With DFT-HSE06, we obtain for the (11-20) surface of trigonal BiGaTeO6 (space group P312, trigonal) (7.8 Å film) an electron affinity of 4.4 eV.
Calculations on orthorhombic Au16Al7Ge (space group Fmmm, orthorhombic) (close pair) with DFT-PBEsol yield a density of states within about 0.4 eV of the Fermi level of 0.252 states/eV per atom.
With DFT-PBEsol, we obtain for the (11-20) surface of YSc2S3 (space group P-3m1) (7.4 Å film) a density of states within about 0.2 eV of the Fermi level of 0.525 states/eV per atom.
Calculations on the Mn(V) defect in rhombohedral TiVO3 (space group R3c, rhombohedral) (1 in 8) with DFT-r2SCAN yield a lattice constant a of 5.053 Å, a lattice constant c of 14.01 Å, a mean distance from the doped site to its 6 nearest neighbours of 2.132 Å and a change in volume per atom of 0.517 %.
With DFT-r2SCAN, we obtain for Al2PAs (space group P4/mmm) a calculated band gap of 0.0 eV.
With DFT-r2SCAN, we obtain for monoclinic Ca3Sn2PbHg3O6Cl6 (space group Cm, monoclinic) a volume of 21 Å³ per atom.
With HSE06+D3, we obtain for a 2D sheet of rhombohedral ZrS2 (space group R-3m, rhombohedral) (3 layers) a mean electron effective mass of 0.48 electron masses.
With DFT-r2SCAN, we obtain for the neutral V(Sn) defect (site 1 of 2) in tetragonal Pd12AuSn3 (space group P4/mmm, tetragonal) (32-atom cell, from the pure elements) a formation energy of 3.3 eV.
With DFT (LDA), we obtain for the (11-20) surface of trigonal YIr2O6 (space group P-31m, trigonal) (5.2 Å film) (remark: not the ground state; doubtful) a work function of 5.8 eV.
Calculations on the Cd(Pd) defect in trigonal Y3Pd2Sn3 (space group P31m, trigonal) (1 in 6) with DFT-r2SCAN yield a substitution energy of 1.5 eV.
With DFT-r2SCAN, we obtain for the neutral Pd(i) defect in orthorhombic Cs2PdAuO4 (space group Amm2, orthorhombic) (32-atom cell) a largest shift of a host atom of 2.752 Å.
With PET-OMAD-S (machine-learned potential), we obtain for the As(S) defect in cubic WSTe (space group F-43m, cubic) (1 in 16) a substitution energy of 1.7 eV.
With r2SCAN+SOC, we obtain for tetragonal BaZn2AlGe (space group I4mm, tetragonal) a formation energy of -0.4 eV per atom.
With r2SCAN+rVV10, we obtain for the neutral V(Se) defect (site 1 of 6) in trigonal SnGeSSe3 (space group P3m1, trigonal) (36-atom cell, from the pure elements) (remark: doubtful: it includes the strain energy of another functional's geometry) a formation energy of 1.6 eV.
Calculations on a neutral Ge vacancy (site 11 of 11) in SnGe11 (space group Pm) (24-atom cell, Sn-rich) with SevenNet-l3i5 (machine-learned potential) yield a formation energy of 1.5 eV.
With DFT-HSE06, we obtain for Na5SbO5 (space group C2/m) a formation energy of -1.6 eV per atom.
Calculations on the (0001) surface of rhombohedral Ta2W3 (space group R-3m, rhombohedral) (13.9 Å film) with DFT-PBEsol yield a density of states within about 0.2 eV of the Fermi level of 0.816 states/eV per atom.
Calculations on a 2D sheet of trigonal GeP (space group P-3m1, trigonal) (1 layer) with HSE06+D3(BJ) yield an ionization potential of 6.3 eV.
With DFT-HSE06, we obtain for Hf substituting for Ta in Ti2TaSi6 (space group C222) (1 in 4) a density of states within about 0.4 eV of the Fermi level of 0.262 states/eV per atom.
Calculations on the (110) surface of tetragonal Fe3CoPt4 (space group P4/mmm, tetragonal) (9.5 Å film) with DFT-r2SCAN yield a mean distance to the nearest neighbour of 2.637 Å, a distance between the film's outermost nuclei of 7.663 Å and a shortest distance between two atoms of 2.604 Å.
Calculations on the (110) surface of HfZr3Pd2 (space group P4mm) (9.3 Å film) with r2SCAN+rVV10 yield a density of states within about 0.2 eV of the Fermi level of 0.845 states/eV per atom.
With DFT-PBEsol, we obtain for the (11-20) surface of trigonal CaLaPd2As2 (space group P-3m1, trigonal) (6.4 Å film) a work function of 4.1 eV.
Calculations on monoclinic ThTlTe2Br (space group P2_1/m, monoclinic) with DFT-PBEsol (remark: without LO-TO splitting) yield a highest zone-center phonon frequency of 186 cm⁻¹.
Calculations on trigonal Ti2AgCu3 (space group P3m1, trigonal) with EAM (force field) yield a bulk modulus of 106 GPa.
Calculations on the (010) surface of monoclinic La3Pt2Ge4 (space group C2/m, monoclinic) (6.5 Å film) with DFT-HSE06 (remark: doubtful: it includes the strain energy of another functional's geometry) yield a surface energy of 1.2 J/m².
Calculations on the (100) surface of tetragonal SrPd2Si2 (space group I4/mmm, tetragonal) (10.7 Å film) with DFT-HSE06 yield a work function of 3.7 eV.
Calculations on K3Na3Cd3SnPb2S12 (space group C2) with DFT-HSE06 (remark: doubtful: it includes the strain energy of another functional's geometry) yield an energy of mixing from KNaCdSnS4 and KNaCdPbS4 in the I-4 structure of 0.212 meV/atom.
With DFT-r2SCAN, we obtain for the Sb(Sn) defect in A15 V3Sn (1 in 8) a substitution energy of -0.7 eV.
Calculations on the neutral V(Fe) defect in tetragonal Heusler FeRh2Sn (32-atom cell) with MS-B86bl yield a density of states within about 0.4 eV of the Fermi level of 0.463 states/eV per atom, a spin polarisation near the Fermi level of -25.13 %, a net spin moment of the cell of 27.81 μB and a largest spin moment on one atom of 3.302 μB.
With HSE12s, we obtain for the (010) surface of orthorhombic ZrPd2Si2 (space group Cmc2_1, orthorhombic) (22.4 Å film) a calculated band gap of 0.0 eV.
Calculations on the neutral V(Si) defect (next to 4 Si) in tetragonal ordered Sn0.25Si0.75 (space group P-4m2, tetragonal) (32-atom cell, Si-rich) with PET-OMat-S (machine-learned potential) yield a formation energy of 2.8 eV.
With DFT-PBEsol, we obtain for the neutral W(Ta) defect (next to 1 Nb, 3 Ta and 4 W) in monoclinic ordered Ta0.6Nb0.4W (space group P2/m, monoclinic) (40-atom cell, from the pure elements) a formation energy of -0.1 eV.